DFT results

Be3Ba3As2PH3 (R3) by r2SCAN => θ_D from elastic constants 379.8 K
Ti11Sb5 (C2), neutral N interstitial, 32-atom cell by r²SCAN+SOC => mean density of states in a window of roughly ±0.4 eV centred on E_F 0.844 states/eV per atom
AgZnSr8 (Cmmm) by r2SCAN => theoretical E_g 0.00 eV
RhRuHf2(110) surface (P4/mmm), 4.5 Å thin film by PBEsol => vacuum work function 4.11 eV
GaPd5P (P4/mmm), substitutional In impurity at the Ga site (In_Ga), 1 of 4 replaced by BEEF-vdW => mean density of states in a window of roughly ±0.4 eV centred on E_F 0.216 states/eV per atom
CuCo4Ti (F-43m), neutral Ti on the Cu site (Ti_Cu), vs. pure elements, 24 atoms/cell by r2SCAN (remark: doubtful) => energy of formation -1.14 eV
Zr2NbPd (P4/mmm) by PBEsol => average volume per atom 18.7 Å³ per atom
Cd6Se5Te (Pm), substitutional Zn impurity at the Cd site (Zn_Cd) (site 5 of 6), 1 of 12 replaced by HSE06 => theoretical largest gap near E_F 1.199 eV, theoretical electronic gap between occupied and empty levels 1.199 eV
SnRu2U2 (P4/mbm), substitutional Bi impurity at the Sn site (Bi_Sn), 1 of 6 replaced by OFR2 (remark: doubtful: it includes the strain energy of another functional's geometry) => ΔE_sub 0.55 eV
BaLiP(11-20) surface (P63/mmc), 9.0 Å thin film by HSEsol => theoretical E_g^dir 1.375 eV
paramelaconite (Cu4O3), substitutional Cl impurity at the O site (Cl_O) (site 1 of 2), 1 of 12 replaced by BEEF-vdW (remark: doubtful: it includes the strain energy of another functional's geometry) => ΔE_sub 1.85 eV
Mg3Zn4O7 (Imm2), Ca substituting for Mg (site 2 of 2), 1 in 6 by r²SCAN0 => theoretical largest gap near E_F 4.469 eV, theoretical electronic gap between occupied and empty levels 4.469 eV
Al4Fe5Si(110) surface (P4/mmm), 6.0 Å thin film by PBEsol+DMFT => maximum dynamically screened moment of a d shell in the paramagnetic state 1.456 μ_B, largest instantaneous d-electron local moment 2.077 μ_B, quasi-particle mass in units of the bare band mass 2.651
Zn3HgCdTe5 (P1), neutral Hg self-interstitial (Hg_i), vs. pure elements, 30 atoms/cell by HSE06 (remark: doubtful: it includes the strain energy of another functional's geometry) => energy of formation 2.05 eV
Co2Ge (Pnma) by SOGGA => mean density of states in a window of roughly ±0.4 eV centred on E_F 1.096 states/eV per atom, spin polarization P close to the Fermi level -25.34 %, largest local magnetic moment (spin contribution) 0.699 μ_B
cubic yttrium oxide, substitutional Ru impurity at the Y site (Ru_Y) (site 1 of 2), 1 of 16 replaced by LAK => total spin moment m_s of the cell 1 μ_B, largest local magnetic moment (spin contribution) 0.853 μ_B